double perovskite Ca2FeReO6 by r2SCAN+U => ratio of bulk to shear moduli (K/G) 2.20, P-wave velocity V_P 6.29 km/s, shear-wave speed c_s 3.35 km/s, average elastic wave velocity v_m 3.74 km/s, Debye temperature θ_D 491 K, minimum phonon thermal conductivity 1.4 W/mK
Rb2Ni(SO4)2·6H2O (space group P21/c) by r2SCAN+U => DOS effective mass m_d* of the conduction band 13 mₑ, effective DOS N_c (T = 300 K) 1.2e+21 cm^-3, spacing of the two lowest conduction bands in the spin channel of the CBM 0.00 eV, separation between E_c↑ and E_c↓ 0.56 eV, hole effective mass m_h* 8.3 mₑ, density of states effective mass of holes 4.9 mₑ